DFT results

Q: What does MS0 give for SrTa2O6 [P-31m] (+2.4% biaxial strain in the (10-10) plane, other dimensions held) (remark: doubtful)?
A: The hole mass (harmonic mean over directions) is 4.925 m_e.

Q: What does r2SCAN+D3(BJ) give for C$_3$H$_8$ClNO$_4$ [P2$_1$/c] (at 3 GPa) (remark: doubtful: two programs disagree under rVV10)?
A: The hole mass (harmonic mean over directions) is 3.700 m_e.

Q: What does PBEsol give for GeSi7 [Cm] (+1.6% biaxial strain in the (010) plane)?
A: The hole mass (harmonic mean over directions) is 0.199 m_e, the energy relative to the unstrained cell is 6.384 meV/atom and the mean in-plane stress, positive in tension is 3.091 GPa.

Q: What does LDA give for C5H11NO2 [P21/c] (at 2 GPa) (remark: doubtful)?
A: The hole mass (harmonic mean over directions) is 3.468 m_e.

Q: What does SCAN give for SnSi$_2$O$_6$ [C222]?
A: The hole mass (harmonic mean over directions) is 1.950 m_e.

Task: estimate the r2SCAN result for BaSiP2O8 [C2/m] (-2.4% biaxial strain in the (001) plane) (remark: doubtful).
Answer: hole mass (harmonic mean over directions) 2.232 m_e

Task: estimate the PBEsol result for Mn2P2O7 [P21/c].
Answer: hole mass (harmonic mean over directions) 1.606 m_e and largest spin moment on one atom 4.510 μB

Q: What does r2SCAN+D3(BJ) give for C$_4$H$_{20}$Cl$_6$Ir$_2$O$_6$ [P-1] (-1.5% uniaxial strain along [100]) (remark: doubtful)?
A: The hole mass (harmonic mean over directions) is 7.651 m_e.

Task: estimate the r2SCAN result for germanium(IV) selenide [P4$_1$2$_1$2] (+4.5% shear strain between [100] and [001]).
Answer: hole mass (harmonic mean over directions) 0.693 m_e, median energy of the optical transitions 4.741 eV, energy relative to the unstrained cell 3.992 meV/atom and shear stress 1.018 GPa

Task: estimate the BLYP result for Sc3GaAl2N6 [Cm] (+1.6% uniaxial strain along [001]).
Answer: hole mass (harmonic mean over directions) 0.649 m_e

Task: estimate the TASK result for cubic monocalcium silicate perovskite [Pm-3m] (-4.5% uniaxial strain along [001]).
Answer: hole mass (harmonic mean over directions) 0.929 m_e

Task: estimate the HISS result for C$_4$H$_5$BrClN$_3$ [P-1] (at 1.5 GPa) (remark: doubtful).
Answer: hole mass (harmonic mean over directions) 1.300 m_e

Q: What does r2SCAN give for GaYSc$_3$N$_5$ [Imm2]?
A: The hole mass (harmonic mean over directions) is 0.443 m_e.

Q: What does r2SCAN+D3(BJ) give for arsenic monoselenide [P2$_1$/c] (at 4 GPa)?
A: The hole mass (harmonic mean over directions) is 0.585 m_e.

Task: estimate the PBEsol result for PbLi$_2$GeS$_3$Se [Cmm2] (Cm order with 44% unlike pairs) (remark: doubtful: it relaxed to a cell whose proportions differ from the given one's by over 8%).
Answer: hole mass (harmonic mean over directions) 0.507 m_e and energy relative to the Cm order with 50% unlike pairs 2.476 meV/atom

Q: What does PBEsol give for AuKH$_2$S$_2$ [Pm] (remark: doubtful)?
A: The hole mass (harmonic mean over directions) is 0.300 m_e.

Task: estimate the mBJ result for calcium acetylide [I4/mmm] (+1.5% biaxial strain in the (001) plane) (remark: doubtful).
Answer: hole mass (harmonic mean over directions) 2.529 m_e

Q: What does r2SCAN give for Li3RhH6 [C2/m]?
A: The hole mass (harmonic mean over directions) is 0.535 m_e.

Q: What does revTPSS give for RbKCdO2 [I4mm]?
A: The hole mass (harmonic mean over directions) is 2.163 m_e.

Q: What does AM05 give for WTl$_3$O$_3$F$_3$ [R3] (at 2 GPa)?
A: The hole mass (harmonic mean over directions) is 2.381 m_e.

Task: estimate the r2SCAN result for Al2SSe2 [I41md] (-1.2% uniaxial strain along [110]).
Answer: hole mass (harmonic mean over directions) 0.556 m_e, energy relative to the unstrained cell 0.175 meV/atom and uniaxial stress, positive in tension -0.156 GPa

Task: estimate the HSE06 result for BaCaHf$_2$O$_6$ [Fm$\bar{3}$m] (remark: doubtful).
Answer: hole mass (harmonic mean over directions) 1.233 m_e

Task: estimate the LAK result for Sn2Nb2O7 [C2/m].
Answer: hole mass (harmonic mean over directions) 0.732 m_e

Task: estimate the PBEsol result for Mg3Cd2HgTe6 [Cm] (+3% uniaxial strain along [100], other dimensions held).
Answer: hole mass (harmonic mean over directions) 0.261 m_e, energy relative to the unstrained cell 5.164 meV/atom and uniaxial stress, positive in tension 1.672 GPa

Q: What does LDA give for Bi$_2$Li$_2$O$_2$SSe [P4mm] (remark: doubtful)?
A: The hole mass (harmonic mean over directions) is 0.770 m_e.

Q: What does rVV10 give for C$_3$H$_9$ClSn [P2$_1$/m] (at 2 GPa) (remark: doubtful)?
A: The hole mass (harmonic mean over directions) is 2.136 m_e.

Q: What does vdW-DF-cx give for PtZrS$_3$Se [Pm]?
A: The hole mass (harmonic mean over directions) is 0.986 m_e.

Q: What does PBEsol give for NaInHfF6 [P312] (+3% biaxial strain in the (10-10) plane)?
A: The hole mass (harmonic mean over directions) is 1.589 m_e, the energy relative to the unstrained cell is 1.701 meV/atom and the mean in-plane stress, positive in tension is 0.761 GPa.

Q: What does rev-vdW-DF2 give for tin(II) sulfide [P2$_1$/m] (+2% biaxial strain in the (001) plane, other dimensions held)?
A: The hole mass (harmonic mean over directions) is 0.173 m_e, the energy relative to the unstrained cell is 5.507 meV/atom and the mean in-plane stress, positive in tension is 1.777 GPa.
When unstrained SnS (orthorhombic, Pnma) is measured, the hole mass is 0.95 m_e (density-of-states).

Q: What does LDA give for SnGe$_4$S$_3$Te$_2$ [R3m] (remark: doubtful: it relaxed to a cell whose proportions differ from the given one's by over 8%)?
A: The hole mass (harmonic mean over directions) is 0.117 m_e.

Q: What does r2SCAN give for Cd$_4$Sn$_2$Se$_3$Te$_3$ [Cm]?
A: The hole mass (harmonic mean over directions) is 0.547 m_e.

Q: What does v2-sregTM give for carbon dioxide [P4$_2$/mnm] (remark: doubtful)?
A: The hole mass (harmonic mean over directions) is 3.033 m_e.